{"compound": "N2 O1 Zr2", "space_group": "P1", "system": "uniaxial [001] strain of -4.5%, laterally clamped", "method": "PBEsol", "computed VBM–CBM gap [eV]": 1.77}